In4Te (312) (I4/m) was studied in r²SCAN+rVV10 (remark: perhaps lowered by a distortion), where its surface energy equals 0.3 J/m².
Cd4OF6 (201) (P42/nmc) was studied in r²SCAN, where its surface energy equals 0.6 J/m².